Computed values

We ran RPBE on Si diffusion along the Σ13 (510)[001] symmetric tilt grain boundary in fcc Al (remark: the same calculation in r2SCAN missed its lab check) and found that its segregation energy from the energetically most favorable site in bulk aluminum (negative if exothermic) is -0.33 eV.